Calculated properties

compound  space group  case  theory  remark  result
the reaction CH3CH2CH2CH* → CH3CH2CH2C* + H* on Si/Ti-terminated C54-TiSi2(131) (axes a < b < c)  -  -  harmonic transition-state theory on RPBE//rev-vdW-DF2  -  lg(k$_{fwd}$/s⁻¹) at 200 °C 5.5; lg(k$_{fwd}$/s⁻¹) at 300 °C 6.8; lg(k$_{fwd}$/s⁻¹) at 400 °C 7.8; log10 of the reverse reaction rate per site in s⁻¹ at unit coverages and 300 °C 10.3
alpha-quartz SiO2  P3221  C on Si's site next to S on O's site, charge -1, spin 1/2, about C1 symmetry, nucleus: Si with 4 O at 1.60 to 1.62 Å, 2.92 Å from the atom with the most spin  r2SCAN on HSE06 geometries  a lower, rearranged state exists  atomic spin population (Voronoi partitioning) 0.018 electrons
NH$_2$/NH$_3$-terminated GaN(0001) (3:1, one ligand on every top Ga) after HF adsorption at 3.8 nm⁻²  -  removal of one surface atom as NH3(g), 1.05 nm² cell  r2SCAN+rVV10  not checked against measurements; an upper bound; the polar slab has an unscreened field  ΔE$_{rem}$ (minimum over sites found, any ligands supplied by the surface) 0.29 eV
ordered Hf$_{0.5}$Zr$_{0.5}$O$_2$  Pc, no. 7  defect pair of a hydrogen interstitial and scandium replacing hafnium (H$_{\mathrm{i}}$–Sc$_{\mathrm{Hf}}$), polar orthorhombic phase, Hf and Zr in alternate (001) planes, charge +1, spin 1/2, about C1 symmetry, nucleus: O with 1 Hf at 2.03 Å, 1 Sc at 2.11 Å and 1 Zr at 2.16 Å, 2.65 Å from the atom with the most spin  DD-PBE0 on HSE06 geometries  the sign means little, as η is near 1  ¹⁷O C$_Q$ 1.04 MHz
transition state in the aqueous cleavage of the Ge-Si bond of GeH(SiH3)2-SiH3 (a cluster model of SiGe) by HF2⁻ with NH4⁺  -  3 further explicit waters, etchant at 1 mol/L, its parts already together, direct path with no adduct; at this point: Ge-F forms, Ge-Si breaks and H transfer  B3LYP-D4/C-PCM  -  interatomic distance r(Ge-Si) for the bond to the departing group 3.314 angstrom; modulus of the imaginary frequency ω$_i$ 508 1/cm; length of the partially formed Ge-F bond 1.911 angstrom; angle between the forming bond and the leaving-group bond 175 deg
fluorinated monoclinic HfO$_2$($\bar{1}$11) with a surface F density of 18.3 × 10¹⁴ cm⁻²  -  surface Hf atom (bonded to 3 O and 4 F, and to N of the adsorbate; 2.2 Å below the adsorbate-free surface's top heavy atom) beside intact adsorbed benzotriazole, coverage 0.76 per nm²  r2SCAN ΔSCF on r2SCAN+rVV10 geometries  its lab check passed, but had no case like this; the surface is metastable, as it has a lower form; a bond of the surface opens; less sure for a transition metal in a compound  Hf 4f7/2 BE shift from the substrate signal 0.72 eV; initial-state term of ΔE$_B$(Hf 4f7/2) relative to the substrate line 0.53 eV; relaxation contribution to the Hf 4f7/2 chemical shift with respect to the substrate peak 0.19 eV
near-interface Ge dangling bond backed by three Ge, HfO$_2$ on Ge(001)  -  0.7 Å into the Ge from interface 2, the lower (001) face of Ge against HfO2, total charge +1, reaction: Ge-H → bare Ge + H in a nearby bond  r2SCAN + transition-state theory with a kT/h prefactor  one path at one site in one model; an end point may not be fully relaxed; a carrier stays in the bands, so the reacting atoms have another charge; not checked against measurements  order of magnitude, log10(k/s⁻¹), of the forward rate with zero-point vibrational energy correction at 125 °C -7.2; order of magnitude, log10(k/s⁻¹), of the forward rate with zero-point vibrational energy correction at 400 °C 1.3
reaction Al(C2H5)(hfac)* → Al(C2H5)* + hfac* on Al/Cu-terminated θ-CuAl2(101)  -  hfac: hexafluoroacetylacetonate  rev-vdW-DF2  the surface itself rearranges  length of the breaking Al-O bond in the transition state 3.08 angstrom; absolute value of the transition-state imaginary frequency, frozen slab 29 1/cm; Bader charge on the adsorbate in the transition state (net) -1.55 e; ZPE correction to the forward barrier -0.05 eV
thermal ALD of Ni2Al3 on Al-terminated Ni2Al3(10-11) from NiCp2, then Al(CH3)2Cl, then H2  -  doses: 10 Pa for 2 s then 100 Pa for 10 s then 100 Pa for 10 s, with 5 s purges  a mean-field microkinetic model on optB88-vdW//rev-vdW-DF2 (worse than guessing on published processes)  this model missed its lab check; the model has no sink for the precursor's carbon, so any that stays limits growth; no growth of Ni2Al3, with solid C favoured; that may be false, as this functional puts deposition too far uphill; the co-reactant alone keeps depositing its own metal  net Al GPC at 400 °C 0.00 atoms/nm²; net Ni GPC at 400 °C 0.00 atoms/nm²
Si-Si scission by F⁻(aq) (Si model cluster: SiH$_2$F-SiH$_3$)  -  3 further explicit waters, etchant at 1 mol/L, associative path  r2SCAN-D4/SMD//B3LYP-D4  this method missed its lab check; rough, as its top isn't a saddle  Gibbs energy of activation at 25 °C taken as the largest increase from the reactants or any preceding minimum 62.4 kJ mol⁻¹; log10 k (Eyring, per bond, k in s⁻¹, 25 °C, 1 M etchant) 1.9
low-density a-InGaZnO$_4$ (ρ = 5.24 g/cm³)  -  O vacancy holding one H (charge 0; as H on metal; the missing O was bonded to 2 In and 1 Ga; nearest metals Ga at 2.0 Å, In at 2.3 Å, In at 2.9 Å, Ga at 3.0 Å and In at 3.5 Å)  r2SCAN  not checked against measurements; a learned potential made the glass; it may ionize in a larger cell; this form is never the stable one in HSE06  square root of the second central moment of the full EPR spectrum due to In, Ga and H hyperfine interactions 460.5 mT; root-mean-square width of the entire electron spin resonance spectrum arising from indium, gallium and hydrogen hyperfine interactions (neglecting the nucleus that broadens it most) 48.3 mT; normalized participation ratio of the spin density (~170-atom cell) 0.041
clean m-ZrO$_2$(001)  -  Cl atom (bonded to Zr of the surface) of reacted MoO2Cl2 (split into ClMoO2 (on O and Zr) and Cl (on Zr)), coverage 0.93 per nm²  r2SCAN ΔSCF on r2SCAN+rVV10 geometries  not checked against measurements; the surface is metastable, as it has a lower form; other products may be lower  ΔBE(Cl 2p3/2) vs. Cl bonded to Mo in MoO$_2$Cl$_2$(g) -3.33 eV; ΔBE_initial(Cl 2p3/2) vs. Cl bonded to Mo in MoO$_2$Cl$_2$(g) -2.09 eV; Cl 2p3/2 BE shift due to final-state effects, referenced to Cl bound to Mo in MoO$_2$Cl$_2$ vapor -1.24 eV